Compound  Space group  System  Method  Result
Cd2MgTe3  Cc, no. 9  -  HSE06 hybrid DFT  theoretical smallest direct gap 2.079 eV
Ga6S2SeTe3  Cm, no. 8  isolated sheet, 2-layer stack  DFT-LDA  theoretical smallest direct gap 1.388 eV
Ag2Cl6Te  R-3, no. 148  isolated sheet, 2-layer stack  HSE06+D3(BJ)  theoretical smallest direct gap 3.590 eV; hole mass (harmonic mean over directions) 5.407 m_e
CsTeSe3  P21/c  (001) surface, 19.6 Å film  r2SCAN+D3(BJ)  theoretical smallest direct gap 1.098 eV
In3GaP3Sb  Amm2  (010) surface, 8.4 Å film  HSE06 hybrid DFT  theoretical smallest direct gap 0.886 eV
Ag2InBS4  I-4  (100) surface, 13.9 Å film  DFT (PBEsol)  theoretical smallest direct gap 1.137 eV
GaInSSe  Cm, no. 8  isolated sheet, 2-layer stack  HSE06@PBE  theoretical smallest direct gap 2.706 eV
Cl2HLa  R3m, no. 160  isolated sheet, 3-layer stack  r2SCAN+D3(BJ)  theoretical smallest direct gap 4.795 eV